Computed values

DFT (r2SCAN) predicts that the Mg-Rh-In compound MgRh₂In₂ (space group No. 127) has a resistivity times mean free path along worst axis of 16.6 ×10⁻¹⁶ Ω m².
DFT (r2SCAN) gives cesium mercury scandium fluoride (CsHgScF₆) (space group No. 149) a r2SCAN gap without the coupling of 4.04 eV.
r²SCAN+rVV10 gives C₁₀H₈BiCl₃N₂ (space group No. 2) an electron density of states mass of 2.6 m_e, an effective density of conduction states at 300 K of 1.1e+20 per cm³, a distance to the next conduction band of 0.03 eV, a hole mass of 7.8 m_e, a hole density of states mass of 7.1 m_e and an effective density of valence states at 300 K of 4.8e+20 per cm³.
DFT (r2SCAN) predicts that SrZn6 (space group Pnma) has a nearest neighbours (Zn–Zn) of 2.51 Å and a nearest neighbours (Sr–Zn) of 3.06 Å.